{"compound": "Bi4InTe7", "space_group": "P-3m1, #164", "system": "neutral tellurium-site vacancy (VTe) (site 3 of 4), 36-site supercell, all Δμ = 0 relative to the elemental phases", "method": "r2SCAN+D3(BJ)", "formation energy [eV]": 1.83}
{"compound": "As2In4NP", "space_group": "P-42m, #111", "system": "silicon substitutional on arsenic (SiAs), 1 of 8 replaced", "method": "r2SCAN+SOC", "substitution energy [eV]": 1.77}
{"compound": "CoFe2Ni2Pd (100) surface", "space_group": "C2/m, #12", "system": "slab thickness = 3.8 Å", "method": "GGA-PBEsol", "mean distance to the nearest neighbour [Å]": 2.350, "distance between the film's outermost nuclei [Å]": 2.299, "shortest distance between two atoms [Å]": 2.295}
{"compound": "Br6MnV2", "space_group": "C2/m, #12", "method": "HSE", "remark": "not the ground state", "calculated widest gap near the Fermi level [eV]": 3.406, "calculated gap between filled and empty levels [eV]": 3.406, "largest spin moment on one atom [μB]": 4.664}
{"compound": "CoNi", "space_group": "P-6m2", "system": "(11-20) surface, 7.3 Å film", "method": "GGA-PBEsol", "mean distance to the nearest neighbour [Å]": 2.370, "distance between the film's outermost nuclei [Å]": 5.986, "shortest distance between two atoms [Å]": 2.355}
{"compound": "AlCaGa2InIr (001) surface", "space_group": "Pmma, #51", "system": "slab thickness = 7.1 Å", "method": "r²SCAN", "surface energy [J/m2]": 1.09}
{"compound": "B4C3Fe4Y3", "space_group": "I4/mmm, #139", "method": "mBEEF", "remark": "doubtful: it includes the strain energy of another functional's geometry", "formation energy [eV/atom]": -0.38}
{"compound": "BiFO3S (010) surface", "space_group": "P21/m, #11", "system": "slab thickness = 14.2 Å", "method": "GGA-PBEsol", "mean distance to the nearest neighbour [Å]": 1.778, "distance between the film's outermost nuclei [Å]": 12.67, "shortest distance between two atoms [Å]": 1.511}
{"compound": "Fe4Co4Ni5", "space_group": "I4/m", "method": "PET-OMat-S (machine-learned potential)", "shear modulus (Hill average) [GPa]": 78.16, "Young's modulus (Hill average) [GPa]": 205.4, "elastic constant C11 [GPa]": 253.1, "elastic constant C12 [GPa]": 146.8, "elastic constant C13 [GPa]": 154.3, "elastic constant C33 [GPa]": 237.4}
{"compound": "BaB6 (barium hexaboride)", "space_group": "Pm-3m, #221", "system": "neutral barium self-interstitial (Ba_i), calculated in a cell of 56 atoms", "method": "GGA-PBEsol", "calculated gap between filled and empty levels [eV]": 0.000}
{"compound": "Al5Ir4Pt", "space_group": "P4/mmm, #123", "method": "DFT-LDA", "remark": "doubtful: it includes the strain energy of another functional's geometry", "formation energy [eV/atom]": -0.98}
{"compound": "alpha-Sr2CrO4", "space_group": "I4/mmm", "system": "(001) surface, 6.3 Å film", "method": "GGA-PBEsol", "surface energy [J/m2]": 0.66}
{"compound": "ordered Mo0.875W0.125N", "space_group": "C2/m, #12", "method": "HSE", "remark": "doubtful: it includes the strain energy of another functional's geometry", "energy of mixing from MoN and WN in the P63/mmc structure [meV/atom]": 9.345}
{"compound": "Sn2Ge3", "space_group": "Cm", "system": "Bi substituting for Sn (site 1 of 4), 1 in 12", "method": "r²SCAN", "substitution energy [eV]": 0.92}
{"compound": "MgSc4Y5 (110) surface", "space_group": "P4/mmm, #123", "system": "slab thickness = 4.9 Å", "method": "HISS", "density of states within about 0.2 eV of the Fermi level [states/eV per atom]": 1.316}
{"compound": "Au3V (110) surface", "space_group": "P4/nmm, #129", "system": "slab thickness = 11.0 Å", "method": "GGA-PBEsol", "mean distance to the nearest neighbour [Å]": 2.650, "distance between the film's outermost nuclei [Å]": 8.907, "shortest distance between two atoms [Å]": 2.321}